DFT results

rev-vdW-DF2 predicts that solid Cu(C5H2F7N2)2 (C5H2F7N2 has SMILES N=C(C(F)=C([NH-])C(F)(F)F)C(F)(F)F) (molecular crystal, space group P-1, Z = 4 in the primitive cell) (remark: this method missed its lab check on differences between like compounds; this functional's sublimation energies depend on the pseudopotentials) has a static-lattice sublimation energy of 117.7 kJ/mol, an enthalpy of sublimation at 298 K, estimated as the static sublimation energy minus 2RT of 112.7 kJ/mol, an E_coh (relative to isolated molecules at the in-crystal geometry) of 126.7 kJ/mol and a monomer relaxation energy E(optimized) − E(crystal geometry) of -9.1 kJ/mol.

ωB97X-D3(BJ) predicts that gaseous SbF (name: antimony monofluoride) has a stockholder (Hirshfeld) charge on Sb of 0.27 e, a stockholder (Hirshfeld) charge on F of -0.27 e, a net Hirshfeld spin population at the Sb site of 1.89 and a net Hirshfeld spin population at the F site of 0.11.

r2SCAN-D4/SMD//B3LYP-D4 gives the aqueous cleavage of the Sn-O bond of Sn(CH3)(OH)2-OSn(OH)2CH3 (a cluster model of a tin-oxo resist) by water (helped by NH3) (3 additional explicit water molecules, 1 M etchant, hydrolysis) (remark: this method missed its lab check; the change with temperature is unreliable; rough, as its top isn't a saddle; the metal has fewer neighbors than in many solids, so may react far more easily than its film; the metal may hold too few waters; ωB97M-V's barriers on metals are below measured ones; forms with a further bridge, which can be much lower, were left out) a log₁₀(k_TST/s⁻¹) per bond (80 °C, [etchant] = 1 M) of 9.0.

r2SCAN ΔSCF on r2SCAN+rVV10 geometries predicts that a Cl atom (in ClMoO2; bonded to Mo) of reacted MoO2Cl2 (split into ClMoO2 (on Ge and Si) and Cl (on Si)) on clean Si0.5Ge0.5(100)-p(2×2) with buckled dimers (areal coverage of 0.82 per square nanometer) (remark: not checked against measurements; one random arrangement of the alloy; other products may be lower) has a Cl 2p3/2 binding-energy shift excluding final-state relaxation, relative to Cl bound to Mo in gaseous MoO2Cl2 of -0.24 eV.

harmonic transition-state theory on rev-vdW-DF2 predicts that B–O bond scission of BO* to B* + O* over Ir(111) (remark: this method missed its lab check on barriers) has a base-10 logarithm of the forward reaction rate constant in s⁻¹ at 200 °C of -11.8, a base-10 logarithm of the forward reaction rate constant in s⁻¹ at 300 °C of -7.7, a base-10 logarithm of the forward reaction rate constant in s⁻¹ at 400 °C of -4.9 and a 300 °C reverse rate constant per site at unit coverages, log10(k/s⁻¹) of 3.1.

rev-vdW-DF2//r2SCAN+rVV10 gives the reaction SiH2Cl2(g) → SiHCl2* + H* (dissociative adsorption) at the two atoms of one dimer (bare Si and bare Si) on (2×1) structure of the clean Si0.75Ge0.25(001) surface (2.41 nm² supercell) (remark: not checked against measurements; one random arrangement of the alloy) a pre-reaction adsorption energy, negative when bound of -0.44 eV and an overall reaction energy, from the separated reactants to the product of -2.13 eV.

RPBE on r2SCAN geometries gives cobalt on the molybdenum sublattice at the (110) stacking fault in molybdenum disilicide (MoSi2) (I4/mmm) (displacement vector 1/4[1-11]) (remark: not checked against measurements; this method finds another magnetic state) a segregation energy at the site closest to the fault plane (negative = bound) of 0.195 eV and a minimum segregation energy among sites near the fault, negative if attractive of 0.003 eV.

HSE06 gives C14 Laves phase KAg2 (geometry optimized at the r²SCAN level) an a-axis ρ₀λ figure of merit in the constant-mean-free-path approximation of 19.6 ×10⁻¹⁶ Ω m², a resistivity–mean free path product for transport along c, constant-λ approximation of 21.7 ×10⁻¹⁶ Ω m² and a resistivity times electron mean free path (same λ for all states, from the directional mean of the conductivity) of 20.3 ×10⁻¹⁶ Ω m².

HSE06 ΔSCF on r2SCAN+rVV10 geometries gives a C atom (in CH3O3S; bonded to 3 H and S) of reacted MeSO3H (split into CH3O3S (on Zr) and H (on O)) on hydroxylated m-ZrO2(-111) at a bridging OH coverage of 4.5 nm⁻² (areal coverage of 0.75 per square nanometer) (remark: not checked against measurements; other products may be lower) a C 1s XPS chemical shift vs. gas-phase CH3SO3H (C bonded to 3 H and S) of -1.00 eV.

HSE06 gives a native Al interstitial in aluminum nitride (AlN) (charge 0, spin 1/2, about Cs symmetry, nucleus: Al with 4 N at 1.89 to 2.12 Å and 1 Al at 2.48 Å, 3.0 Å from the atom with the most spin, mean of 2 alike) a quadrupole coupling constant C_Q(²⁷Al) of 12.3 MHz, an asymmetry of the EFG tensor of 0.03, a Voronoi spin population of the atom of 0.077 electrons, a local s-channel spin population (PAW-sphere projection) of 0.004 electrons, a p-projected spin magnetization within the atom's PAW sphere of 0.017 electrons and a N_d↑ − N_d↓ in the atom's PAW sphere of 0.011 electrons.

r²SCAN gives Al at the Σ9 symmetric tilt GB in fcc Rh with boundary plane (221) and tilt axis [1-10] (substituted for Rh, areal solute concentration 2.31 atoms/nm²) a nearest-neighbor Al-Rh distance (shortest) of 2.62 Å, a Bader charge of the Al solute of 2.13 e and an expansion normal to the boundary relative to the clean boundary of -0.01 Å.

r2SCAN molecular dynamics predicts that one impact of a neutral 5 eV Ar atom on graphite (0001) substrate (angle to normal: 60°, impact parameters: 1.79 Å and 1.37 Å (two top-layer C atoms), slab temperature: 0 K, depth origin: topmost host atom, positive downward) (remark: one trajectory, not a mean) has an instantaneous separation r between the projectile and its nearest neighbour at 1.3 fs of 3.49 Å, an instantaneous separation r between the projectile and its nearest neighbour at 15.6 fs of 3.10 Å, an instantaneous separation r between the projectile and its nearest neighbour at 28.6 fs of 2.88 Å, an instantaneous separation r between the projectile and its nearest neighbour at 41.6 fs of 2.70 Å, an instantaneous separation r between the projectile and its nearest neighbour at 57.2 fs of 2.53 Å and an instantaneous separation r between the projectile and its nearest neighbour at 59.8 fs of 2.53 Å.

optB88-vdW//rev-vdW-DF2 gives *Al(CH3)2ClF → *Al(CH3)2Cl + *F on Al3Ti(110) (Al-terminated) (remark: the same calculation in rev-vdW-DF2 missed its lab check) an energy barrier for the surface reaction from the adsorbed initial state of 1.10 eV.

r²SCAN gives a substitutional nitrogen impurity (N_O) in an amorphous oxide of Ga and Zn in the atomic ratio 1:5 (charge state 0, bond lengths N–Ga 1.85 and 1.87 Å, N–Zn 1.93 Å) (remark: a learned potential made the glass) a net atomic charge of that N from Bader analysis of -1.18 e.

B2GP-PLYP-D3(BJ)//ωB97X-D3(BJ) gives gaseous Ru(CO)4(OH2) (name: aquatetracarbonylruthenium) (remark: not checked against measurements) an IE_v of 8.17 eV, an IE_ad of 7.17 eV, a vertical first electron affinity of 0.84 eV, an adiabatic electron affinity (anion is a weakly bound complex of fragments) of 2.00 eV and a VDE of the anion (dissociated into weakly bound fragments) of 3.34 eV.

B2GP-PLYP-D3(BJ)//ωB97X-D3(BJ) gives the gas-phase electron–CCl3Br collision process yielding the CCl2Br⁺ fragment ion, a neutral Cl atom and 2 free electrons (remark: this method's mean absolute error is over its lab check's limit) a reaction threshold energy from thermochemistry at 0 K of 10.72 eV.

PBE0-D3(BJ)/SMD//B3LYP-D4 with no outer waters predicts that the aqueous equilibrium [Zn(NH3)(H2O)5]²⁺ + NH3 ⇌ [Zn(NH3)2(H2O)4]²⁺ + H2O (remark: the same calculation in ωB97M-V/SMD missed its lab check; the method's mean absolute error on like measurements is 8.8 log units) has a log₁₀ K_bind (25 °C) of 4.7.

r2SCAN+rVV10 gives rutile-phase TiO2 containing 1 Al and 1 Ta in place of Ti atoms per 8 formula units (lowest-energy config. found, (001) film, ε_biaxial = +2%, SG Cm) (remark: not checked against measurements) a largest deviation of O from its ideal lattice site of 0.06 Å.

ωB97M-V//ωB97X-D3(BJ) gives gaseous Zn(CH2SiMe3) (name: (trimethylsilylmethyl)zinc) (remark: not checked against measurements) an IE_ad of 6.90 eV.

r2SCAN+rVV10//rev-vdW-DF2 predicts that the reaction CH3CN* → CH2CN* + H* on Al/Co-terminated CoAl(110) (remark: the same calculation in rev-vdW-DF2 missed its lab check; the slab's lower magnetic state isn't used) has an energy barrier for the surface reaction from the adsorbed initial state of 1.51 eV and an energy of the activated complex relative to the reactant in the gas phase of -1.01 eV.

harmonic transition-state theory on rev-vdW-DF2 gives the reaction BOCH(CH2N(CH3)2)(CH3)* → dmap* + B* on Cu(111) (dmap: 1-dimethylamino-2-propoxide) (remark: this method missed its lab check on barriers) a base-10 logarithm of the forward reaction rate constant in s⁻¹ at 200 °C of -16.1, a base-10 logarithm of the forward reaction rate constant in s⁻¹ at 300 °C of -11.1, a base-10 logarithm of the forward reaction rate constant in s⁻¹ at 400 °C of -7.6 and a 300 °C reverse rate constant per site at unit coverages, log10(k/s⁻¹) of 6.9.

DD-r2SCAN gives a Li substitutional on Mg in magnesium oxide (MgO) (most stable configuration of each charge state) (remark: not checked against measurements) a relaxation volume (charge state +1, electron reservoir at the VBM) of 2.7 Å3 and a charge-state +1 relaxation volume, Fermi level pinned to the conduction band edge of 13.1 Å3.

harmonic transition-state theory on optB88-vdW//rev-vdW-DF2 predicts that the reaction NH2* → NH* + H* on Si-terminated MnP-type RhSi(011) (axes b < a < c) (remark: the same calculation in rev-vdW-DF2 missed its lab check on barriers) has a base-10 logarithm of the forward reaction rate constant in s⁻¹ at 200 °C of -5.8, a base-10 logarithm of the forward reaction rate constant in s⁻¹ at 300 °C of -2.6, a base-10 logarithm of the forward reaction rate constant in s⁻¹ at 400 °C of -0.4 and a 300 °C reverse rate constant per site at unit coverages, log10(k/s⁻¹) of 8.1.

rev-vdW-DF2 predicts that Al-terminated Al3Ta(110) with subsurface interstitial B (most stable subsurface site within 2.15 Å of the surface, 1.4 B per nm²) (remark: this method missed its lab check on pure metals) has a formation energy of absorbed B from gas-phase BH3 with 3/2 H2(g) as by-product (negative means exothermic) of -0.28 eV and an energy difference ΔE with respect to B at the surface adsorption site of -0.85 eV.

r2SCAN on HSE06 geometries gives Mo in an interstitial position in m-hafnium oxide (charge +3, spin 1/2, about C1 symmetry, nucleus: O with 3 Hf at 2.12 to 2.38 Å and 1 Mo at 2.15 Å, 2.15 Å from the atom with the most spin) (remark: in a test radical the isotropic part was over 25% off the all-electron value) a ¹⁷O A_iso of -2.71 MHz and an electron–nuclear dipolar coupling constant T for ¹⁷O (A∥ = A_iso + 2T) of -3.73 MHz.

ωB97M-V/C-PCM//B3LYP-D4 predicts that the reaction producing InF(OH)2(H2O) plus Zn(OH)2(H2O)2 from Zn(OH)(OIn(OH)2(H2O))(H2O)2 and HF in aqueous medium (undissociated species, c = 1 mol/L, pure H2O as implicit solvent only) (remark: checked against only a few measurements) has a Gibbs free energy of reaction at 25 °C of 39.4 kJ/mol.

r2SCAN+rVV10//rev-vdW-DF2 gives CF3(a) → CF2(a) + F(a) on the Co(0001) facet (remark: not checked against measurements) a ΔE_rxn (species adsorbed separately) of -0.90 eV.

B2GP-PLYP-D3(BJ)//ωB97X-D3(BJ) gives the gas-phase DEA pathway from TaF4(NH2) to the fragment anion NH2⁻ and its neutral counterpart TaF4 (remark: not checked against measurements) a reaction threshold energy from thermochemistry at 0 K of 3.62 eV.

ωB97M-V//ωB97X-D3(BJ) gives gaseous MgBr (name: magnesium monobromide) a proportion of Mg 3s character in the vertically ionised molecular orbital of 73 %, a proportion of Br 4p character in the vertically ionised molecular orbital of 16 %, a portion of the vertically ionised orbital falling outside the shells occupied in the free atoms of 9 % and an rms radius of the hole orbital for vertical ionization of 2.0 Å.

LAK gives Y2Ir3Ge5 (Ibam) (structure optimized with r2SCAN, axes chosen so that b > a > c) an a-axis ρ₀λ figure of merit in the constant-mean-free-path approximation of 33.7 ×10⁻¹⁶ Ω m², a product of bulk resistivity and electron mean free path for current along b, with constant mean free path of 27.9 ×10⁻¹⁶ Ω m², a resistivity–mean free path product for transport along c, constant-λ approximation of 30.2 ×10⁻¹⁶ Ω m² and a resistivity times electron mean free path (same λ for all states, from the directional mean of the conductivity) of 30.4 ×10⁻¹⁶ Ω m².

HSE06+rVV10 on r2SCAN+rVV10 geometries predicts that one Fe atom on free-standing nanoporous graphene with a pore made by removing one carbon hexagon, its 6 rim atoms replaced by N (remark: the same calculation in r2SCAN+rVV10 missed its lab check) has an adsorption energy at the most stable site, relative to the isolated atom (positive = bound) of 4.01 eV and an energy relative to an adatom on the pristine sheet at its deepest site of -3.87 eV.

RPBE//r2SCAN+rVV10 gives the reaction Ru(dmbd)(CO)3 → C9H9O3Ru* + H* (by C-H scission; Ru(dmbd)(CO)3 = tricarbonyl(2,3-dimethylbutadiene)ruthenium) on bare TiSi2(001) in the C54 phase (surface cell area 1.57 nm²) (remark: not checked against measurements; other bonds change too; the slab has a lower form) a final-state energy with products adsorbed, relative to reactants at infinite separation of 0.60 eV.